First-principles data

When a neutral Pt vacancy (site 1 of 2) in Pt2Ni12Si7 in P-6 (42-atom cell, from the pure elements) is calculated with HSE06 hybrid DFT (remark: doubtful: it includes the strain energy of another functional's geometry), the formation energy is 1.50 eV.